DFT results

- Ni$_{16}$InTi$_7$O$_{32}$ in P-43m, no. 215: HSE06 energy of formation -2.1 eV/atom
- ZnGeAsP in I212121: r2SCAN+rVV10 energy of formation -0.2 eV/atom
- BeCdGe2P4 in I-4: r2SCANh energy of formation -0.2 eV/atom
- Ba$_{24}$Mn$_7$GaO$_{40}$ in I-4m2, no. 119: r2SCAN+U energy of formation -2.7 eV/atom
- Sc$_2$ZrN$_3$ in I4/mmm, no. 139: r2SCAN energy of formation -2.1 eV/atom
- Sr$_3$Sc$_2$O$_5$Se in P4/mmm, no. 123: r2SCAN energy of formation -3.3 eV/atom
- L10 PdZn in P4/mmm: r2SCAN energy of formation -0.6 eV/atom
- TiNbAl$_6$ in P4/mmm, no. 123: r2SCAN energy of formation -0.5 eV/atom
- NeCu$_{64}$ in Fm-3m, no. 225, spin-paired calculation: r2SCAN energy of formation 0.1 eV/atom
- Lu$_2$OsIr$_3$ in P6$_3$/mmc, no. 194: r2SCAN energy of formation -0.8 eV/atom
- B$_2$C$_{18}$O$_4$F$_{12}$ in P2$_1$/c, no. 14: r2SCAN+rVV10 energy of formation -1.1 eV/atom
- Hf$_{12}$Ti$_{24}$C$_{35}$S in Pmmm, no. 47, spin-paired calculation: r2SCAN energy of formation -1.0 eV/atom
- CuAlGeTe$_4$ in I-4, no. 82: r2SCAN+rVV10 energy of formation -0.2 eV/atom
- Ba$_6$MgHf(BO$_3$)$_6$ in R-3, no. 148: BEEF-vdW energy of formation -2.9 eV/atom
- Nb$_3$SeI$_3$Br$_4$ in P3m1, no. 156: rev-vdW-DF2 energy of formation -0.8 eV/atom
- MnRh4 in I4/m: r2SCAN energy of formation -0.2 eV/atom